DFT results

[PBEsol on rescaled r²SCAN geometries] cubic CoSi2 (cobalt disilicide) in Fm-3m, cleavage along a (111) plane doped with O at Si sites, fluorite-type structure, 2.05 O per nm² (1 per 4 primitive surface cells), charge-neutral cell, cleaved between atomic planes 1.53 Å apart, Si-terminated on both sides (remark: not checked against measurements; may be of another magnetic state): rigid ΔW_sep per O atom (doped minus pure crystal) = -1.54 eV, rigid-block cohesive strength estimated at the separation of maximum traction in r2SCAN = 25.2 GPa, estimated change in peak cohesive stress (σ_max − σ_max,pure)/σ_max,pure at the r2SCAN peak-traction opening = -13.7 %